Simulation summary

Within DFT (r2SCAN), a (010)-oriented Ca3HfSnO7 surface (space group Cc) is found to have an E_surf of 1.27 J m-2.
Within r2SCAN+rVV10, CsVTeO5 (space group P2_1/c) is found to have a bulk modulus K of 27 GPa.